compound & case & method & remark & result \\
\hline
oxygen vacancy near the a-ZrO$_{2}$/a-SiO$_{2}$ interface & 1.4 Å into the amorphous SiO2 from interface 2, at a site bonded to 2 Si + 1 Zr & HISS & one site in one model; the same calculation in HSE06 missed its lab check & transition level above valence band of amorphous ZrO2 (+2/0) 4.28 eV \\
an O vacancy with added S near the interface of amorphous ZrO2 on amorphous Al2O3 & 0.1 Å into the amorphous Al2O3 from interface 1 & HISS & one site in one model; a metastable level in HSE06; includes a wider rearrangement of the stack; an unsure charge correction; the same calculation in HSE06 missed its lab check & transition level above valence band of amorphous ZrO2 (+4/+3) 2.97 eV; transition level above valence band of amorphous ZrO2 (+3/+2) 2.14 eV \\